Calculated properties

## O5Pb2Sb2 (P-3m1, trigonal)
LAK results
remark: doubtful: the gap is so narrow that the bands may be inverted
electron effective mass m*: 0.42 m_e

## VCr5Co4 (P4/mmm)
PBEsol results
formation energy from the elements: 0.15 eV atom⁻¹

## tungsten diphosphide (Cmc21, orthorhombic), +2% strain along the [010] axis, no transverse cell relaxation
PET-MAD-S 1.6 (machine-learned potential) results
strain energy per atom: 6.759 meV atom⁻¹
uniaxial stress (tension positive): 7.295 GPa

## AgInMn2Te4 (I-42m, tetragonal)
PBE results
maximum site-projected spin moment: 3.991 μB